First-principles data

| Formula | Space group | Theory | Bulk modulus [GPa] |
|---|---|---|---|
| LiScTi2O6 | R3 | r²SCAN | 151 |
| Ti3P2Se | P6_3/mmc | r²SCAN | 129 |
| Cs2NaSbF6 | Fm-3m | r²SCAN | 37 |
| YRhGe | Pnma | r²SCAN | 127 |
| CaPt2AuO6 | Cmmm | r²SCAN | 192 |
| TlAlSe2 | I4/mcm | r2SCAN+rVV10 | 32 |
| ScTi3Zn4 | Im-3m | PBEsol | 115 |
| Zn2Ni3O8 | R-3m | r2SCAN+U | 156 |
| BiRhTe | P2_13 | r²SCAN | 103 |
| CuScTiBSe2 | P3m1 | r²SCAN | 102 |
| Ge24Se5 | Imm2 | r²SCAN | 42 |
| Li6RhH8 | Fm-3m | PBEsol | 38 |
| RuAsSe | P2_1 | r2SCAN+rVV10 | 152 |
| SnNb2O5F | Pmm2 | r²SCAN | 142 |
| KSbS2 | C2/c | r2SCAN+rVV10 | 21 |
| V2W2O11 | P-1 | r2SCAN+U | 86 |
| Rb2Li2HgCdS4 | P-4m2 | r²SCAN | 27 |
| YPt | Cmcm | r²SCAN | 110 |
| KLiSi2 | I4_1/acd | r²SCAN | 15 |
| NaErO2 | R-3m | r²SCAN | 96 |
| CaAg2Sc2V2SiO12 | I41/acd | r²SCAN | 114 |
| Cs2K2CuCdSnAs | Pmma | r²SCAN | 15 |
| BiGeTe3 | Cmc2_1 | r2SCAN+rVV10 | 23 |
| Ta3WN4 | P-6m2 | r²SCAN | 371 |
| Dy2Ni2Sn | P4/mbm | r²SCAN | 95 |
| AgMg2InTe4 | I-42m | r2SCAN+rVV10 | 41 |
| NbW2GeSi5 | I4mm | r²SCAN | 208 |
| GeSiP2H2 | Cm | r²SCAN | 20 |
| Mn2Sb2O7 | P3_1 | r2SCAN+U | 132 |
| YZrN2 | Fd-3m | r²SCAN | 217 |
| CaLaMg2Au3Te2 | P4/nmm | r²SCAN | 56 |
| MgRh2Sn4 | R-3m | PBEsol | 82 |